compound; system; functional; remark; result
Si3Ge (P-4m2) with Te on 0.694% of the Si sites (2.5×10²⁰ cm⁻³); ordered alloy, periodic array of neutral dopants, site beside 2 Si and 2 Ge, at the undoped r2SCAN lattice, site symmetry mm2, no spin-orbit coupling; TASK on r2SCAN geometries; "not checked against measurements; another form is close in energy, and other methods may prefer it; its carriers are neither clearly free nor bound"; "energy of the conduction valley at 0.33 of the way from Γ to Z relative to the band edge (undoped host) 0.254 eV; change on doping in the energy of the conduction valley at 0.33 of the way from Γ to Z relative to the band edge 0.049 eV"
Ru substituting for Ni at the coincidence interface of NiAl(110) with N-terminated wurtzite AlN(000-1); one solute atom per 0.93 nm², matched at 8:11 surface cells, rotated by 12.4°, AlN strained by 3.7% and -2.7%; GGA-PBEsol; "not checked against measurements; an idealized interface, with no sites tried inside the AlN"; segregation energy from a substitutional site in bulk NiAl (negative if bound) (most stable site) -0.25 eV